DFT results

Crystal; Space group; Functional; Volume [Å³ per atom]
As2La3Sb; P-3m1; r²SCAN+rVV10; 31
CdNTi2; P6_3/mmc; r²SCAN; 14